{"compound": "AgPa2NbO8", "space_group": "I-4", "method": "r²SCAN shifted to the HSE06 gap", "direct absorption onset at α = 1 μm⁻¹ [eV]": 3.59, "calculated absorption threshold measured from the band-gap energy [eV]": 0.15, "direct absorption onset at α = 10 μm⁻¹ [eV]": 3.77, "linear absorption coefficient (direct transitions, 589 nm) [per μm]": 0.00, "theoretical maximum power conversion efficiency of a 0.5 μm thick solar cell from direct absorption [%]": 0.9}
{"compound": "Y6SiP2Te3", "space_group": "C2/m", "method": "r²SCAN+rVV10", "V_zz(Si) [×10²¹ V/m²]": 0.27, "Si quadrupolar asymmetry parameter η_Q": 0.52, "V_zz(P) [×10²¹ V/m²]": -0.30, "P quadrupolar asymmetry parameter η_Q": 0.96}
{"compound": "monoclinic Sn2PO4", "space_group": "C2, monoclinic", "method": "r²SCAN+rVV10", "Bader volume averaged over Sn sites [Å^3]": 26.2, "Bader volume averaged over P sites [Å^3]": 2.8, "Bader volume averaged over O sites [Å^3]": 16.9}
{"compound": "monoclinic La2Mg3Ru2 intermetallic", "space_group": "C2/m, monoclinic", "method": "r2SCAN", "volume-normalized absorption cross section of a small nanosphere in water (400–700 nm) [μm²/μm³]": 14, "volume-normalized absorption cross section of a small nanosphere in water (700–1350 nm) [μm²/μm³]": 4.5}